Simulation summary

With r2SCAN+rVV10, we obtain for NH3 adsorbed on bare Ru(10-10) (coverage 1.09 per nm², intact) a shortest bond from adsorbate N to surface Ru of 2.18 Å and a largest adsorption-induced change in N-H bond length of 0.002 Å.